DFT results

[DFT-PBE] MgEu (Pm-3m), -3% uniaxial strain along [001]: atomic volume = 31.7 Å3/atom
[DFT-PBEsol] Sc3NTe3 (P-62m): atomic volume = 23.6 Å3/atom
[DFT-PBE] Rb2PbPBr (Cmmm): atomic volume = 40.6 Å3/atom
[DFT-PBEsol] ordered Cd0.5Hg0.5Te (P3m1), +0.5% axial strain in the [11-20] direction: atomic volume = 34.4 Å3/atom
[MACE-MPA-0 (machine-learned potential)] Al2SnGeO6 (R3), -1.2% isotropic strain within the (0001) plane: atomic volume = 10.5 Å3/atom
[DFT-r2SCAN] TiZrBa2O6 (Fm-3m): atomic volume = 13.7 Å3/atom
[PET-OMat-S (machine-learned potential)] NiCo2TiSi2 (Pmc2_1), -3% axial strain in the [100] direction: atomic volume = 12.0 Å3/atom
[PET-OMat-S (machine-learned potential)] Al2NP (P3m1), -1.5% isotropic strain within the (0001) plane: atomic volume = 14.9 Å3/atom